With r²SCAN, we obtain for N$_3$NbP [#38] an elastic constant (C44) of 38.2 GPa, an elastic constant (C55) of 63.9 GPa and an elastic constant (C66) of 99.7 GPa. With HSE06, we obtain for Al$_2$O$_7$Te$_2$ [#15] a calculated least direct gap of 4.24 eV, a calculated band gap with spin-orbit coupling of 4.21 eV and a calculated least direct gap with spin-orbit coupling of 4.22 eV. Calculations on C$_{26}$H$_{36}$N$_4$O$_6$ [#2] with r2SCAN+rVV10 yield a calculated least direct gap of 3.78 eV. With r²SCAN, we obtain for IrTaTiV [#47] a resistivity times mean free path along worst axis of 17.9 ×10⁻¹⁶ Ω m². With r²SCAN, we obtain for alpha-CdO$_4$S a bulk over shear modulus of 2.36, a longitudinal sound speed of 4.78 km/s, a transverse sound speed of 2.49 km/s, a mean sound speed of 2.78 km/s, a Debye temperature of 360 K and a minimum lattice thermal conductivity of 1.0 W/(m K). Calculations on Ag2Zn9Ga [P4/mmm] with r²SCAN yield an interband ε2 (3 eV) of 8.1 and an interband ε2 (5 eV) of 2.0. Calculations on F$_6$Na$_3$Sb [#14] with r²SCAN yield a mean Bader charge (Na) of 0.91 e, a mean Bader charge (Sb) of 2.24 e and a mean Bader charge (F) of -0.83 e. Calculations on B$_2$Ir$_2$Rh [#11] with r²SCAN yield a mean Bader basin volume (Rh) of 14.9 Å³, a mean Bader basin volume (Ir) of 15.1 Å³ and a mean Bader basin volume (B) of 6.0 Å³. With r²SCAN, we obtain for MgCu8In3 [P3m1] a resistivity times mean free path along worst axis of 25.2 ×10⁻¹⁶ Ω m². With r²SCAN, we obtain for Hf$_3$NiPt$_2$Zn$_3$ [#189] a mean Bader basin volume (Hf) of 13.5 Å³, a mean Bader basin volume (Ni) of 15.5 Å³, a mean Bader basin volume (Pt) of 23.9 Å³ and a mean Bader basin volume (Zn) of 14.6 Å³. Calculations on In$_3$Rh$_2$Sc$_2$ [#12] with r²SCAN yield an interband ε2 (3 eV) of 16 and an interband ε2 (5 eV) of 8.4. With r²SCAN, we obtain for Ti3VGa2 [Cmmm] a permittivity at 633 nm (ε1) of 3.7 and a permittivity at 633 nm (ε2) of 23. With r2SCAN+U, we obtain for NiO$_6$PdTe [#102] a volume of 10.7 Å³/atom. Calculations on BeGeLi$_2$S$_4$ [#82] with r²SCAN yield a gap slope with pressure of -15.7 meV/GPa, a calculated gap slope with log volume of 0.81 eV and a hydrostatic bulk modulus of 51.6 GPa. With r²SCAN, we obtain for SrFe4Sb12 [Im-3] a magnetic moment of 0.00 μB/atom. Calculations on Co$_3$Ga$_3$Ni$_2$ [#6] with r²SCAN yield a states at the Fermi level of 0.46 per eV per atom. With r2SCAN+rVV10 shifted to the HSE06 gap, we obtain for FrLiMnS$_2$ [#119] a refractive index at 589 nm (across c) of 2.20 and a refractive index at 589 nm (along c) of 2.08. Calculations on IrLaMg$_4$ [#51] with r²SCAN yield a resistivity times mean free path along worst axis of 31.5 ×10⁻¹⁶ Ω m². Calculations on Al$_2$K$_2$S$_{10}$Si$_3$ [#43] with r2SCAN+rVV10 yield a volume of 24.9 Å³/atom. Calculations on In$_8$MgPd$_6$ [#148] with r²SCAN yield a mean Bader charge (Mg) of 1.59 e, a mean Bader charge (Pd) of -0.88 e and a mean Bader charge (In) of 0.46 e. Calculations on Hf$_2$Sb$_3$Sn [#115] with r²SCAN (remark: metallic, and in good metals electrons carry most of the heat) yield an electronic thermal conductivity by Wiedemann Franz at 300 K of 20 W/(m K), a bulk over shear modulus of 2.07, a longitudinal sound speed of 3.97 km/s, a transverse sound speed of 2.15 km/s, a mean sound speed of 2.40 km/s, a Debye temperature of 249 K and a minimum lattice thermal conductivity of 0.56 W/(m K). With r²SCAN, we obtain for IrMoNbZr [#216] a calculated band gap of 0.00 eV. With r2SCAN+rVV10, we obtain for MgSO$_3$·6H$_2$O [#146] an electrons per atom (filled shells, H 1s) of 0.4, a band centre from the valence band top (filled shells, H 1s) of -7.44 eV, an electrons per atom (filled shells, S 3p) of 2.1, a band centre from the valence band top (filled shells, S 3p) of -4.74 eV, an electrons per atom (filled shells, O 2p) of 5.0 and a band centre from the valence band top (filled shells, O 2p) of -4.05 eV. With r2SCAN + spin-orbit coupling, we obtain for 4H-GaSe a valence spin splitting of 0.00 meV and a conduction spin splitting of 0.00 meV.